Calculated properties

InGaS2 [P63mc] | r2SCAN+D3(BJ) | a-axis lattice constant: 3.712 Å | c: 15.97 Å
tetragonal Ga₂AsN [P4̄m2, #115], Sb-for-N substitution, 1 out of 8 | DFT (PBEsol) | a-axis lattice constant: 3.671 Å | c: 5.147 Å | mean distance between the dopant and its 4 nearest neighbours: 2.633 Å | lattice volume change on a per-atom basis: 5.677 %